Calculated properties

Within PBE, germanium-II is found to have a K0 of 69 GPa. Measurements on Ge (Fd-3m) find a bulk modulus of 77.8 GPa (single crystal, 298 K, from single-crystal stiffnesses).